When TiMoSn (No. 139) is calculated with PBEsol, the softest optical mode frequency at q = 0 (negative if unstable) is 51.74 1/cm. When a neutral Sr interstitial (Sr_i) in SrRh2O6 (No. 162) (27-atom supercell) is calculated with PBEsol, the density of states N(E) averaged over approximately EF ± 0.4 eV is 0.719 states/eV per atom, the spin polarization near EF is -3.35 %, the total magnetization of the cell is 2.32 μ_B and the maximum local spin moment is 0.253 μ_B. When P substituting for S (P_S) (site 4 of 4) in Pb6S4SeTe (No. 8) (1 out of 12) is calculated with TPSS (remark: doubtful: it includes the strain energy of another functional's geometry), the substitutional energy is 1.99 eV. When Pb substituting for Ge (Pb_Ge) in FeAl6Ge2 (No. 157) (1 out of 12) is calculated with HSE06, the substitutional energy is 1.00 eV. When the CuPbF6 (11-20) surface (No. 148) (10.8 Å thick film) is calculated with LDA (remark: doubtful: a missing or small moment may come from starting with too little spin, or none), the computed E_gap is 0.00 eV. When the (001) surface of Ta3GeSi5 (C2) (6.6 Å film) is calculated with r²SCAN, the mean nearest-neighbor separation is 2.591 Å, the film thickness measured between the outermost atomic centers is 4.671 Å and the smallest interatomic separation is 2.552 Å. We ran r²SCAN on Ag2CuIn4 (No. 12) and found that its computed E_gap is 0.00 eV. We ran r2SCAN+D3(BJ) on In2TeSe (No. 10) and found that its computed E_gap is 0.59 eV. When the InAl2P2As (010) surface (No. 8) (6.0 Å thick film) is calculated with PBEsol, the computed E_gap is 0.49 eV. We ran HSE06 on the Mg5Pd4In4 (110) surface (No. 87) (8.6 Å thick film) and found that its computed E_gap is 0.00 eV. We ran PET-MAD-S 1.6 (machine-learned potential) on La3Al3Ga (No. 44) (remark: doubtful: it relaxed to a cell whose proportions differ from the given one's by over 8%) and found that its E_f is -0.54 eV/atom. When the (110) surface of LiCu2Si (Fm-3m) (8.0 Å film) is calculated with HSE06, the workfunction is 4.02 eV.